Simulation summary

r²SCAN predicts that BaPtSeO6 (P312) has a lowest q = 0 optical phonon frequency ν_opt (minus sign if imaginary) of 90.22 1/cm, an average high-frequency dielectric constant of 4.284, a direction-averaged n(0) of 2.070 and a Δn (n_e − n_o) of -0.390. r²SCAN predicts that NbZn₂Ga (P4/mmm) (uniaxial [100] strain of -2.25%) has a volume of 14.8 Å3/atom.